MgCaSbI (space group #166), two-dimensional (2D) nanosheet, 1-layer-thick film
functional: HSE12+SOC
theoretical E<sub>g</sub>: 2.10 eV

Sc3MnC3 (space group Cmcm), (001) surface, 11.7 Å film
functional: hybrid DFT (HSE06)
theoretical E<sub>g</sub>: 0.00 eV

Fe-Co-Pt-Ni compound FeCo<sub>2</sub>PtNi<sub>4</sub> (space group #47), neutral Ni vacancy (next to 4 Co, 4 Fe and 4 Ni), 32-atom simulation cell
functional: DFT-PBEsol
mean density of states in a window of roughly ±0.4 eV centred on E<sub>F</sub>: 1.167 states/eV per atom
degree of spin polarisation around E<sub>F</sub>: -54.62 %
total spin magnetic moment of the cell: 36.31 μ_B
largest atomic spin magnetic moment: 2.753 μ_B

Mo3B2 (space group P4/mbm), La substituting for Mo (12-fold site), 1 in 18
functional: DFT-PBEsol
mean density of states in a window of roughly ±0.4 eV centred on E<sub>F</sub>: 0.581 states/eV per atom

SrCo<sub>4</sub>O<sub>8</sub> (strontium cobalt oxide) (space group #166)
functional: DFT-PBEsol
mean density of states in a window of roughly ±0.4 eV centred on E<sub>F</sub>: 0.748 states/eV per atom
degree of spin polarisation around E<sub>F</sub>: -47.55 %
largest atomic spin magnetic moment: 0.410 μ_B

L21 SnRu<sub>2</sub>Mn, (110) surface plane, 8.7 Å thick film
functional: DFT (r2SCAN)
remark: not the ground state
E<sub>vac</sub> − E<sub>F</sub>: 4.49 eV

breyite (CaSiO3) (space group P-1), Bi substituting for Ca (site 1 of 3), 1 in 6
functional: DFT (LDA)
theoretical widest DOS gap near the Fermi level E<sub>F</sub>: 3.106 eV
theoretical HOMO-LUMO gap: 0.457 eV

Ta-Ti-Mo-Pt compound TaTiMoPt (space group #139)
functional: PET-OMAD-S (machine-learned potential)
polycrystalline transverse sound velocity: 2.337 km/s
Debye temperature Θ<sub>D</sub> from the average sound velocity: 311.0 K

rutile-type IrO<sub>2</sub>, (100) surface plane, 6.7 Å thick film
functional: DFT-PBEsol
E<sub>vac</sub> − E<sub>F</sub>: 6.30 eV

KBr<sub>2</sub>Cl (space group #8)
functional: hybrid DFT (HSE06)
remark: doubtful: it relaxed to a cell whose proportions differ from the given one's by over 8%
theoretical widest DOS gap near the Fermi level E<sub>F</sub>: 3.330 eV
theoretical HOMO-LUMO gap: 3.330 eV

Y<sub>2</sub>GeO<sub>5</sub> (space group #15), substitutional C on the O site (site 5 of 5), sublattice concentration 1/20
functional: hybrid DFT (HSE06)
a-axis lattice constant: 14.79 Å
b-axis lattice constant: 6.881 Å
c-axis lattice parameter: 10.55 Å
mean distance between the dopant and the closest atom: 1.897 Å
relative variation of the volume per atom: 0.843 %

M-TaYO<sub>4</sub> (space group #15), substitutional Mo on the Y site, sublattice concentration 1/8
functional: optB88-vdW
total spin magnetic moment of the cell: 3.002 μ_B
largest atomic spin magnetic moment: 2.477 μ_B